* CuInS2 [R3m]: WC relative total energy (I-42d phase taken as zero) 68.85 meV atom⁻¹
* GeS2 [Pa-3]: MACE-MPA-0 (machine-learned potential) (remark: doubtful: it includes the strain energy of another functional's geometry) relative total energy (I-42d phase taken as zero) 429.6 meV atom⁻¹
* SiS2 [Pna21]: CAM-B3LYP (remark: doubtful: it includes the strain energy of another functional's geometry) relative total energy (I-42d phase taken as zero) 26.42 meV atom⁻¹
* AgAlSe2 [P3m1]: DFT (r2SCAN) relative total energy (I-42d phase taken as zero) 96.45 meV atom⁻¹